Calculated properties

Formula & Symmetry & Method & Result \\
\hline
Li3Hg & Pm-3m & r²SCAN, for the best-conducting or the mean polarisation & energy of the lowest plasmon for the best-conducting or the mean polarisation 4.50 eV \\
Na3In5F12 & #204 & r²SCAN+rVV10 & energy of formation -2.42 eV/atom \\
Cs2Cd3Te4 & #72 & r²SCAN+rVV10 & net moment 0.00 μB/atom \\
LiMg4Ru2H13 & #194 & the Bethe-Salpeter equation (on r²SCAN's bands) & binding energy of the lowest singlet exciton by the Bethe-Salpeter equation 0.770 eV; height of the lowest singlet exciton above the lowest triplet 177.5 meV; separation of the lowest singlet from the first that isn't dark 138 meV \\